{"compound": "overall ALD reaction MoO2I2(g) + 3 CH3CH(CH3)OH(g) → Mo(s) + 3 CH3C(CH3)O(g) + 2 H2O(g) + 2 HI(g)", "method": "rev-vdW-DF2", "remark": "this method missed its lab check, putting depositions too far uphill", "electronic reaction energy [eV]": 2.78, "reaction free energy with each gas at 1 bar (200 °C) [eV]": 0.11, "reaction free energy with each gas at 1 bar (300 °C) [eV]": -0.36, "reaction free energy with each gas at 1 bar (400 °C) [eV]": -0.82}